Ca2Pd9As3 (C2/c, no. 15); r²SCAN; Pd 4d PDOS per atom integrated over occupied states: 9.3; Pd 4d-band center vs. EF (occupied states): -2.99 eV; As 4s PDOS per atom integrated over occupied states: 1.6; As 4s-band center vs. EF (occupied states): -12.11 eV; As 4p PDOS per atom integrated over occupied states: 3.6; As 4p-band center vs. EF (occupied states): -4.57 eV
CsBePaS4 (P2_1/m, no. 11); r2SCAN+rVV10; Cs 5p PDOS per atom integrated over occupied states: 6.0; occupied Cs 5p band centre relative to the VBM: -7.83 eV; Pa 6d PDOS per atom integrated over occupied states: 2.6; Pa 5f PDOS per atom integrated over occupied states: 1.6; occupied Pa 5f band centre relative to the VBM: -1.64 eV; S 3p PDOS per atom integrated over occupied states: 4.5
Na2Sc2Bi2O (I4/mmm); r²SCAN; Sc 3d PDOS per atom integrated over occupied states: 1.6; Sc 3d-band center vs. EF (occupied states): -2.56 eV; Bi 6s PDOS per atom integrated over occupied states: 1.7; Bi 6s-band center vs. EF (occupied states): -10.48 eV; Bi 6p PDOS per atom integrated over occupied states: 4.2; Bi 6p-band center vs. EF (occupied states): -1.81 eV
NaSmTiO4 (P4/nmm); r²SCAN; Sm 5d PDOS per atom integrated over occupied states: 1.2; occupied Sm 5d band centre relative to the VBM: -2.17 eV; Ti 3d PDOS per atom integrated over occupied states: 2.0; occupied Ti 3d band centre relative to the VBM: -3.15 eV; O 2p PDOS per atom integrated over occupied states: 4.9; occupied O 2p band centre relative to the VBM: -1.96 eV
La2Pt3ZnSi4 (P-4m2, no. 115); r²SCAN; La 5d PDOS per atom integrated over occupied states: 2.3; La 5d-band center vs. EF (occupied states): -2.88 eV; La 4f PDOS per atom integrated over occupied states: 0.2; La 4f-band center vs. EF (occupied states): -2.08 eV; Pt 5d PDOS per atom integrated over occupied states: 8.9; Pt 5d-band center vs. EF (occupied states): -4.25 eV
Sr2PdIn2Sn4 (I4/mmm, no. 139); r²SCAN; Sn 5s PDOS per atom integrated over occupied states: 1.6; Sn 5s-band center vs. EF (occupied states): -7.14 eV; Sn 5p PDOS per atom integrated over occupied states: 2.8; Sn 5p-band center vs. EF (occupied states): -2.75 eV
gold diantimonide (Pa-3, no. 205); r²SCAN; Au 5d PDOS per atom integrated over occupied states: 9.5; Au 5d-band center vs. EF (occupied states): -5.45 eV; Sb 5s PDOS per atom integrated over occupied states: 1.8; Sb 5s-band center vs. EF (occupied states): -9.37 eV; Sb 5p PDOS per atom integrated over occupied states: 3.3; Sb 5p-band center vs. EF (occupied states): -3.34 eV
K2AgRhBr6 (P-3m1); r2SCAN+rVV10; K 3p PDOS per atom integrated over occupied states: 6.0; occupied K 3p band centre relative to the VBM: -13.27 eV; Ag 4d PDOS per atom integrated over occupied states: 9.9; occupied Ag 4d band centre relative to the VBM: -2.23 eV; Rh 4d PDOS per atom integrated over occupied states: 7.8; occupied Rh 4d band centre relative to the VBM: -2.25 eV
Hf3Zr2Ni2 (C2/m, no. 12); r²SCAN; Hf 5d PDOS per atom integrated over occupied states: 3.1; Hf 5d-band center vs. EF (occupied states): -2.01 eV; Zr 4d PDOS per atom integrated over occupied states: 3.1; Zr 4d-band center vs. EF (occupied states): -1.57 eV; Ni 3d PDOS per atom integrated over occupied states: 8.8; Ni 3d-band center vs. EF (occupied states): -2.67 eV
Ca4In5Sn2 (P2/m, no. 10); r²SCAN; In 5s PDOS per atom integrated over occupied states: 1.4; In 5s-band center vs. EF (occupied states): -5.21 eV; In 5p PDOS per atom integrated over occupied states: 2.4; In 5p-band center vs. EF (occupied states): -2.22 eV; Sn 5s PDOS per atom integrated over occupied states: 1.6; Sn 5s-band center vs. EF (occupied states): -7.37 eV
Sr2SnGe (P2_1/m, no. 11); r²SCAN; Sn 5s PDOS per atom integrated over occupied states: 1.6; Sn 5s-band center vs. EF (occupied states): -7.47 eV; Sn 5p PDOS per atom integrated over occupied states: 3.5; Sn 5p-band center vs. EF (occupied states): -2.24 eV; Ge 4s PDOS per atom integrated over occupied states: 1.6; Ge 4s-band center vs. EF (occupied states): -8.41 eV
Cu3Rh3Se8 (R-3m, no. 166); r²SCAN; Cu 3d PDOS per atom integrated over occupied states: 9.6; Cu 3d-band center vs. EF (occupied states): -2.88 eV; Rh 4d PDOS per atom integrated over occupied states: 7.9; Rh 4d-band center vs. EF (occupied states): -2.68 eV; Se 4p PDOS per atom integrated over occupied states: 4.4; Se 4p-band center vs. EF (occupied states): -3.56 eV
Nb2Ni3S8 (Pbam, no. 55); r²SCAN; Ni 3d PDOS per atom integrated over occupied states: 8.6; occupied Ni 3d band centre relative to the VBM: -2.04 eV; Nb 4d PDOS per atom integrated over occupied states: 4.0; S 3p PDOS per atom integrated over occupied states: 4.4; occupied S 3p band centre relative to the VBM: -3.23 eV
MgIr4Al3 (P4/mmm, no. 123); r²SCAN; Ir 5d PDOS per atom integrated over occupied states: 8.3; Ir 5d-band center vs. EF (occupied states): -3.18 eV; Al 3p PDOS per atom integrated over occupied states: 2.3; Al 3p-band center vs. EF (occupied states): -4.68 eV
Ca3InSn3 (C2/m, no. 12); r²SCAN; In 5s PDOS per atom integrated over occupied states: 1.3; In 5s-band center vs. EF (occupied states): -5.96 eV; In 5p PDOS per atom integrated over occupied states: 2.3; In 5p-band center vs. EF (occupied states): -3.29 eV; Sn 5s PDOS per atom integrated over occupied states: 1.6; Sn 5s-band center vs. EF (occupied states): -7.39 eV
PdAg6Au12 (R-3); r²SCAN; Pd 4d PDOS per atom integrated over occupied states: 9.5; Pd 4d-band center vs. EF (occupied states): -2.12 eV; Ag 4d PDOS per atom integrated over occupied states: 9.9; Ag 4d-band center vs. EF (occupied states): -4.60 eV; Au 5d PDOS per atom integrated over occupied states: 9.8; Au 5d-band center vs. EF (occupied states): -4.30 eV
NbPdAl (Cmcm, no. 63); r²SCAN; Nb 4d PDOS per atom integrated over occupied states: 4.3; Nb 4d-band center vs. EF (occupied states): -2.29 eV; Pd 4d PDOS per atom integrated over occupied states: 9.2; Pd 4d-band center vs. EF (occupied states): -3.95 eV; Al 3p PDOS per atom integrated over occupied states: 2.2; Al 3p-band center vs. EF (occupied states): -3.57 eV
Ba6P3ICl2 (C2/m); r2SCAN+rVV10; Cl 3p PDOS per atom integrated over occupied states: 5.8; occupied Cl 3p band centre relative to the VBM: -4.40 eV
Ca4As2Te (Fd-3m, no. 227); r2SCAN+rVV10; Te 5p PDOS per atom integrated over occupied states: 5.4; occupied Te 5p band centre relative to the VBM: -1.52 eV
Sc2RuIn2 (I4/mmm, no. 139); r²SCAN; In 5p PDOS per atom integrated over occupied states: 2.1; In 5p-band center vs. EF (occupied states): -3.42 eV
Nb2Cr3Si (R-3m); r²SCAN; Nb 4d PDOS per atom integrated over occupied states: 4.2; Nb 4d-band center vs. EF (occupied states): -2.28 eV; Cr 3d PDOS per atom integrated over occupied states: 5.2; Cr 3d-band center vs. EF (occupied states): -2.08 eV; Si 3p PDOS per atom integrated over occupied states: 2.9; Si 3p-band center vs. EF (occupied states): -4.10 eV
Ba2Ag2SbP (P-6m2, no. 187); r2SCAN+rVV10; Sb 5p PDOS per atom integrated over occupied states: 4.6; occupied Sb 5p band centre relative to the VBM: -2.43 eV; P 3p PDOS per atom integrated over occupied states: 4.6; occupied P 3p band centre relative to the VBM: -2.57 eV
CsLiAmO3 (Cmcm, no. 63); r²SCAN; O 2p PDOS per atom integrated over occupied states: 4.9; O 2p-band center vs. EF (occupied states): -3.32 eV
C5H5BrClN (Pca2_1, no. 29); r2SCAN+rVV10; Br 4p PDOS per atom integrated over occupied states: 4.9; occupied Br 4p band centre relative to the VBM: -2.49 eV; Cl 3p PDOS per atom integrated over occupied states: 5.7; occupied Cl 3p band centre relative to the VBM: -0.30 eV
Ta3Al3C (Fd-3m); r²SCAN; Ta 5d PDOS per atom integrated over occupied states: 4.0; Ta 5d-band center vs. EF (occupied states): -2.95 eV; Al 3p PDOS per atom integrated over occupied states: 2.3; Al 3p-band center vs. EF (occupied states): -4.34 eV; C 2p PDOS per atom integrated over occupied states: 3.3; C 2p-band center vs. EF (occupied states): -4.54 eV
LaAgBiO (P4/nmm); r²SCAN; Bi 6s PDOS per atom integrated over occupied states: 1.8; Bi 6s-band center vs. EF (occupied states): -10.88 eV; Bi 6p PDOS per atom integrated over occupied states: 3.8; Bi 6p-band center vs. EF (occupied states): -2.08 eV; O 2p PDOS per atom integrated over occupied states: 4.7; O 2p-band center vs. EF (occupied states): -4.43 eV
Zr3RhPtAuZn3 (P-6); r²SCAN; Zr 4d PDOS per atom integrated over occupied states: 3.2; Zr 4d-band center vs. EF (occupied states): -2.38 eV; Rh 4d PDOS per atom integrated over occupied states: 8.4; Rh 4d-band center vs. EF (occupied states): -3.02 eV; Pt 5d PDOS per atom integrated over occupied states: 9.0; Pt 5d-band center vs. EF (occupied states): -4.00 eV
MgZrAu (P-62m, no. 189); r²SCAN; Zr 4d PDOS per atom integrated over occupied states: 3.2; Zr 4d-band center vs. EF (occupied states): -1.77 eV; Au 5d PDOS per atom integrated over occupied states: 9.6; Au 5d-band center vs. EF (occupied states): -5.36 eV
LaPdAuSn2 (P21/m); r²SCAN; Au 5d PDOS per atom integrated over occupied states: 9.6; Au 5d-band center vs. EF (occupied states): -5.30 eV; Sn 5s PDOS per atom integrated over occupied states: 1.5; Sn 5s-band center vs. EF (occupied states): -7.58 eV; Sn 5p PDOS per atom integrated over occupied states: 2.8; Sn 5p-band center vs. EF (occupied states): -3.10 eV
Ti2Ta2NbC5 (R3m, no. 160); r²SCAN; Ti 3d PDOS per atom integrated over occupied states: 2.7; Ti 3d-band center vs. EF (occupied states): -3.54 eV; Ta 5d PDOS per atom integrated over occupied states: 3.7; Nb 4d PDOS per atom integrated over occupied states: 3.9; C 2p PDOS per atom integrated over occupied states: 3.4; C 2p-band center vs. EF (occupied states): -4.22 eV
La2AgO4 (I4/mmm); r²SCAN; Ag 4d PDOS per atom integrated over occupied states: 9.3; Ag 4d-band center vs. EF (occupied states): -4.31 eV; La 5d PDOS per atom integrated over occupied states: 1.2; La 5d-band center vs. EF (occupied states): -2.87 eV; La 4f PDOS per atom integrated over occupied states: 0.2; La 4f-band center vs. EF (occupied states): -1.96 eV
Ag2Zr(BO3)2 (C2/m, no. 12); r²SCAN; Ag 4d PDOS per atom integrated over occupied states: 9.9; occupied Ag 4d band centre relative to the VBM: -1.60 eV; Zr 4d PDOS per atom integrated over occupied states: 1.8; occupied Zr 4d band centre relative to the VBM: -4.55 eV; B 2p PDOS per atom integrated over occupied states: 1.0; occupied B 2p band centre relative to the VBM: -5.14 eV